Simulation summary

We ran r2SCAN+rVV10 on SiPh(OMe)3 adsorbed on amorphous SiO2 with 4.1 OH per nm² (coverage 0.69 per nm², intact) (remark: one small patch, and a learned potential made the glass; the surface is metastable, as it has a lower form) and found that its shortest H···O hydrogen-bond distance (surface O-H donor) is 1.67 Å, its largest change in Si-O bond length on adsorption is 0.022 Å, its largest change in Si-C bond length on adsorption is -0.019 Å and its largest change in C-O bond length on adsorption is 0.019 Å.